Computed values

Li2ZnScInSe4S (space group Cm) was studied in PBEsol, where its mean atomic volume equals 24 A^3/atom. Sn2Pb3Se2Te3 (space group No. 160) was studied in SevenNet-l3i5 (machine-learned potential), where its mean atomic volume equals 32 A^3/atom.